First-principles data

Sc3Pt4Al7 (No. 12) was studied in r2SCAN, where its real relative permittivity (n² − k²) at 633 nm equals -7.3 and its Im(ε) at 633 nm equals 20.

Within r2SCAN, BaAu2As2 (No. 11) is found to have a real relative permittivity (n² − k²) at 633 nm of 1.8 and an Im(ε) at 633 nm of 13.

Within r2SCAN, Ni4AuGa3 (No. 123) is found to have a real relative permittivity (n² − k²) at 633 nm of -4.2 and an Im(ε) at 633 nm of 13.

Within r2SCAN, MgZrP (P4/nmm) is found to have a real relative permittivity (n² − k²) at 633 nm of 14 and an Im(ε) at 633 nm of 7.0.

Hf6Zr2N (No. 225) was studied in r2SCAN, where its real relative permittivity (n² − k²) at 633 nm equals -5.4 and its Im(ε) at 633 nm equals 19.

EuZn2Sb2 (P-3m1) was studied in r2SCAN+rVV10, where its real relative permittivity (n² − k²) at 633 nm equals 19 and its Im(ε) at 633 nm equals 11.

Within r2SCAN, Ti2TaAu (No. 123) is found to have a real relative permittivity (n² − k²) at 633 nm of -3.7 and an Im(ε) at 633 nm of 20.

Within r2SCAN, Mg3Ru2RhSn3 (No. 189) is found to have a real relative permittivity (n² − k²) at 633 nm of -0.57 and an Im(ε) at 633 nm of 14.

Sc8CuC4 (No. 87) was studied in r2SCAN, where its real relative permittivity (n² − k²) at 633 nm equals 3.9 and its Im(ε) at 633 nm equals 10.

Pd6AuAl2 (C2/m) was studied in r2SCAN, where its real relative permittivity (n² − k²) at 633 nm equals -7.0 and its Im(ε) at 633 nm equals 19.

Within r2SCAN, Y2Rh4SnGe3 (P-4m2) is found to have a real relative permittivity (n² − k²) at 633 nm of -4.2 and an Im(ε) at 633 nm of 17.

Within r2SCAN, YAgAu2Ga2 (No. 164) is found to have a real relative permittivity (n² − k²) at 633 nm of -9.2 and an Im(ε) at 633 nm of 12.

Heusler LuPd2In was studied in r2SCAN, where its real relative permittivity (n² − k²) at 633 nm equals -9.3 and its Im(ε) at 633 nm equals 5.7.

Within r2SCAN, VRh5Ir6 (No. 71) is found to have a real relative permittivity (n² − k²) at 633 nm of -28 and an Im(ε) at 633 nm of 42.

SrCaGe4 (No. 71) was studied in r2SCAN, where its real relative permittivity (n² − k²) at 633 nm equals -0.07 and its Im(ε) at 633 nm equals 10.

Within r2SCAN+rVV10, La4CoBiSb (Cmcm) is found to have a real relative permittivity (n² − k²) at 633 nm of 6.5 and an Im(ε) at 633 nm of 13.